DFT results

With PBEsol, we obtain for YZr₂Rh₃ (space group P4/mmm) a N(E) within ~0.4 eV of EF of 0.811 states/eV per atom. With SCAN, we obtain for FeGaGe (space group P4/nmm) a N(E) within ~0.4 eV of EF of 0.499 states/eV per atom. Calculations on Pd2PtTe3Se3 (space group R3) with TM yield a N(E) within ~0.4 eV of EF of 0.411 states/eV per atom and an excess enthalpy over a mechanical mixture of P3m1 PdTeSe and P3m1 PtTeSe of 2.410 meV per atom. With r2SCAN+D3(BJ), we obtain for HfPtSe₂Te₂ (space group Cm) a N(E) within ~0.4 eV of EF of 0.159 states/eV per atom. With HSEsol, we obtain for Ti₆Nb₃NiPd₂ (space group Cmmm) a N(E) within ~0.4 eV of EF of 0.728 states/eV per atom and an excess enthalpy over a mechanical mixture of P4/mmm Ti₂NbPd and P4/mmm Ti₂NbNi of 9.357 meV per atom. With r2SCAN, we obtain for Y₈Si₅C (space group I4̄) ((001) plane strained biaxially by +2.4%, remaining dimensions unchanged) a N(E) within ~0.4 eV of EF of 0.348 states/eV per atom, an elastic strain energy of 14.78 meV per atom and an average in-plane stress (σxx + σyy)/2 (tensile > 0) of 3.943 GPa. With optB88-vdW, we obtain for Ca₂La₂Ir (space group P4/mmm) a N(E) within ~0.4 eV of EF of 0.929 states/eV per atom. With PBEsol, we obtain for P2S2Se (space group Immm) a N(E) within ~0.4 eV of EF of 0.300 states/eV per atom and a highest Γ-point phonon frequency of the simulation cell of 361.7 cm⁻¹.